Simulation summary

C14H12ClIN2O3 [P-1, no. 2] by r2SCAN+rVV10 => first-neighbor distance r(C–Cl) 1.73 Å, first-neighbor distance r(C–I) 2.09 Å
CsGaI4 (cesium tetraiodogallate) [I-4, no. 82] by r2SCAN+rVV10 => first-neighbor distance r(Ga–I) 2.56 Å, first-neighbor distance r(Cs–I) 4.01 Å
La9ScY2 [P4/mmm, no. 123] by r2SCAN meta-GGA => nearest-neighbour spacing d(La–La) 3.68 Å, first-neighbor distance r(La–Sc) 3.68 Å, first-neighbor distance r(La–Y) 3.73 Å
Ni9Sc2Zn [P4/mmm, no. 123] by r2SCAN meta-GGA => nearest-neighbour spacing d(Ni–Ni) 2.47 Å, first-neighbor distance r(Ni–Zn) 2.47 Å, first-neighbor distance r(Sc–Ni) 2.58 Å
Sc6Ru5Sn [Immm] by r2SCAN meta-GGA => first-neighbor distance r(Sc–Ru) 2.73 Å, first-neighbor distance r(Sc–Sn) 2.92 Å
La2Ag2Al [C2/m] by r2SCAN meta-GGA => first-neighbor distance r(Ag–Al) 2.65 Å, first-neighbor distance r(La–Ag) 3.23 Å
Sc4Ge3 [I-43d] by r2SCAN meta-GGA => first-neighbor distance r(Sc–Ge) 2.73 Å
IrMg2Ni [Fm-3m, no. 225] by r2SCAN meta-GGA => first-neighbor distance r(Mg–Ir) 2.64 Å, first-neighbor distance r(Mg–Ni) 2.64 Å
CsKCoI4 [P21/m] by r2SCAN+U+rVV10 => first-neighbor distance r(Co–I) 2.60 Å, first-neighbor distance r(K–I) 3.50 Å, first-neighbor distance r(Cs–I) 3.76 Å
La3S5 [P63/mcm] by r2SCAN meta-GGA => first-neighbor distance r(La–S) 2.88 Å, nearest-neighbour spacing d(S–S) 2.89 Å
CsNaBi [P-1] by r2SCAN+rVV10 => first-neighbor distance r(Na–Bi) 3.13 Å, first-neighbor distance r(Cs–Na) 3.52 Å
BaBiGa [P63mc, no. 186] by r2SCAN+rVV10 => first-neighbor distance r(Ga–Bi) 2.89 Å, first-neighbor distance r(Ba–Ga) 3.30 Å
V2Ru3Rh3 [Pmmm] by r2SCAN meta-GGA => nearest-neighbour spacing d(Rh–Rh) 2.66 Å, first-neighbor distance r(Ru–Rh) 2.66 Å, first-neighbor distance r(V–Ru) 2.66 Å
InNbO6Ra2 [Fm-3m, no. 225] by r2SCAN meta-GGA => first-neighbor distance r(Nb–O) 2.00 Å, first-neighbor distance r(In–O) 2.19 Å, first-neighbor distance r(Ra–O) 2.97 Å
B4ReU [Pbam, no. 55] by r2SCAN meta-GGA => nearest-neighbour spacing d(B–B) 1.73 Å, first-neighbor distance r(Re–B) 2.29 Å, first-neighbor distance r(U–B) 2.66 Å
Pd4SiSr [Pmma, no. 51] by r2SCAN meta-GGA => first-neighbor distance r(Pd–Si) 2.38 Å, first-neighbor distance r(Sr–Pd) 3.05 Å
In2La6O [Fm-3m, no. 225] by r2SCAN meta-GGA => first-neighbor distance r(La–O) 2.53 Å, first-neighbor distance r(La–In) 3.63 Å
Cu4Ti3 [I4/mmm, no. 139] by r2SCAN meta-GGA => nearest-neighbour spacing d(Cu–Cu) 2.54 Å, first-neighbor distance r(Ti–Cu) 2.61 Å
F7RhSr2 [P21/c, no. 14] by r2SCAN meta-GGA => first-neighbor distance r(Rh–F) 1.96 Å, first-neighbor distance r(Sr–F) 2.32 Å
AsPt8 [I4/mmm, no. 139] by r2SCAN meta-GGA => first-neighbor distance r(Pt–As) 2.78 Å, nearest-neighbour spacing d(Pt–Pt) 2.78 Å
LaMg6Si2 [P4/mmm, no. 123] by r2SCAN meta-GGA => nearest-neighbour spacing d(Si–Si) 2.38 Å, first-neighbor distance r(Mg–Si) 2.74 Å, nearest-neighbour spacing d(Mg–Mg) 3.08 Å, first-neighbor distance r(La–Si) 3.30 Å
YSeF [R-3m] by r2SCAN meta-GGA => first-neighbor distance r(Y–F) 2.36 Å, first-neighbor distance r(Y–Se) 2.83 Å
AsLaOTa [P4/nmm, no. 129] by r2SCAN meta-GGA => first-neighbor distance r(La–O) 2.37 Å, first-neighbor distance r(Ta–As) 2.68 Å
Al2Cu5Pt [Pbam, no. 55] by r2SCAN meta-GGA => nearest-neighbour spacing d(Cu–Cu) 2.53 Å, first-neighbor distance r(Pt–Al) 2.57 Å
Al9CaY2 [R-3m, no. 166] by r2SCAN meta-GGA => nearest-neighbour spacing d(Al–Al) 2.71 Å, first-neighbor distance r(Y–Al) 3.19 Å, first-neighbor distance r(Ca–Al) 3.23 Å
F15InZr3 [R-3c, no. 167] by r2SCAN meta-GGA => first-neighbor distance r(In–F) 2.08 Å, first-neighbor distance r(Zr–F) 2.09 Å
La6GeTe5 [C2/m] by r2SCAN+rVV10 => first-neighbor distance r(La–Ge) 3.04 Å, first-neighbor distance r(La–Te) 3.22 Å
Ir3RhSr2 [R-3m, no. 166] by r2SCAN meta-GGA => nearest-neighbour spacing d(Ir–Ir) 2.69 Å, first-neighbor distance r(Rh–Ir) 2.75 Å, first-neighbor distance r(Sr–Rh) 3.16 Å
MnFe5 [Amm2] by r2SCAN meta-GGA => nearest-neighbour spacing d(Fe–Fe) 2.46 Å, nearest-neighbour spacing d(Mn–Mn) 2.46 Å
CH3O4PZn [R-3, no. 148] by r2SCAN+rVV10 => first-neighbor distance r(H–O) 0.99 Å, first-neighbor distance r(H–C) 1.09 Å, first-neighbor distance r(P–O) 1.51 Å, first-neighbor distance r(Zn–O) 2.00 Å
C2GeInMn4 [P-6m2, no. 187] by r2SCAN meta-GGA => first-neighbor distance r(Mn–C) 1.98 Å, first-neighbor distance r(Mn–Ge) 2.54 Å, first-neighbor distance r(Mn–In) 2.87 Å
Ti4AuC2 [Cmcm] by r2SCAN meta-GGA => first-neighbor distance r(Ti–C) 2.11 Å, first-neighbor distance r(Ti–Au) 2.60 Å